Relaxed structures from a DFT study of gaseous YCp2H; name: bis(cyclopentadienyl)hydridoyttrium

They can include metastable forms and fragments. An ion may have rearranged or come apart. Learned potentials proposed many of the starting structures.

The neutral form of YCp2H (10 C, 11 H and 1 Y atoms, singlet), relaxed in ωB97X-D3(BJ):
22
pbc="F F F"
Y 0.371 -0.253 -0.528
C 2.617 -0.341 0.806
C 1.615 -0.825 1.687
C 0.746 0.252 2.001
C 1.204 1.4 1.307
C 2.361 1.031 0.57
H 3.436 -0.92 0.379
H 1.542 -1.842 2.079
H -0.117 0.209 2.668
H 0.761 2.396 1.354
H 2.958 1.69 -0.064
C -2.036 0.69 -0.194
C -2.132 -0.705 0.041
C -1.893 -1.373 -1.189
C -1.648 -0.395 -2.183
C -1.732 0.881 -1.566
H -2.182 1.476 0.548
H -2.374 -1.179 0.994
H -1.903 -2.453 -1.348
H -1.429 -0.59 -3.233
H -1.609 1.844 -2.067
H 1.445 -0.993 -2.061

The cation of YCp2H (10 C, 11 H and 1 Y atoms, charge +1, doublet), relaxed in ωB97X-D3(BJ):
22
pbc="F F F"
Y -0.131 0.05 -0.684
C 2.085 -0.374 0.48
C 1.774 -1.559 -0.239
C 1.84 -1.257 -1.628
C 2.192 0.112 -1.764
C 2.34 0.66 -0.461
H 2.153 -0.283 1.565
H 1.575 -2.541 0.196
H 1.694 -1.966 -2.446
H 2.365 0.64 -2.705
H 2.645 1.681 -0.225
C -2.551 0.549 -0.268
C -2.414 -0.708 0.34
C -1.482 -0.626 1.416
C -1.003 0.69 1.519
C -1.774 1.568 0.55
H -3.285 0.812 -1.032
H -2.939 -1.617 0.038
H -1.19 -1.46 2.057
H -0.368 1.078 2.316
H -2.422 2.314 1.05
H -1.103 2.238 -0.074

The anion of YCp2H (10 C, 11 H and 1 Y atoms, charge -1, doublet), relaxed in ωB97X-D3(BJ):
22
pbc="F F F"
Y 0.185 0.808 -0.21
C 2.634 -0.006 0.439
C 1.806 -1.159 0.45
C 0.897 -1.037 1.535
C 1.158 0.192 2.187
C 2.225 0.831 1.508
H 3.432 0.205 -0.273
H 1.862 -1.993 -0.252
H 0.123 -1.757 1.807
H 0.604 0.603 3.032
H 2.629 1.817 1.742
C -2.066 -0.533 -0.207
C -2.415 0.73 -0.753
C -1.787 0.849 -2.015
C -1.066 -0.348 -2.266
C -1.244 -1.204 -1.152
H -2.387 -0.925 0.76
H -3.015 1.496 -0.262
H -1.825 1.719 -2.672
H -0.468 -0.559 -3.153
H -0.811 -2.2 -1.034
H -0.471 2.469 0.789

The neutral form of YCpH (5 C, 6 H and 1 Y atoms, doublet), relaxed in ωB97X-D3(BJ):
12
pbc="F F F"
Y -0.206 -1.088 1.499
C 1.185 0.114 -0.326
C 0.121 -0.51 -1.012
C -1.079 0.121 -0.615
C -0.753 1.148 0.302
C 0.646 1.144 0.48
H 2.232 -0.144 -0.411
H 0.207 -1.34 -1.697
H -2.072 -0.128 -0.963
H -1.454 1.82 0.777
H 1.21 1.812 1.117
H -0.037 -2.951 0.85

The cation of YCpH (5 C, 6 H and 1 Y atoms, charge +1, singlet), relaxed in ωB97X-D3(BJ):
12
pbc="F F F"
Y 0.007 -1.097 1.441
C -1.113 0.508 -0.127
C -0.14 1.269 0.566
C 1.136 0.788 0.192
C 0.949 -0.27 -0.732
C -0.442 -0.438 -0.938
H -2.186 0.643 -0.071
H -0.336 2.096 1.237
H 2.088 1.182 0.525
H 1.732 -0.836 -1.22
H -0.906 -1.16 -1.593
H -0.789 -2.685 0.72

The anion of YCpH (5 C, 6 H and 1 Y atoms, charge -1, singlet), relaxed in ωB97X-D3(BJ):
12
pbc="F F F"
Y -0.206 -1.098 1.562
C 1.187 0.12 -0.333
C 0.12 -0.505 -1.014
C -1.077 0.128 -0.615
C -0.746 1.163 0.289
C 0.651 1.159 0.463
H 2.231 -0.153 -0.399
H 0.201 -1.352 -1.678
H -2.075 -0.137 -0.939
H -1.449 1.816 0.788
H 1.215 1.807 1.12
H -0.053 -2.949 0.756
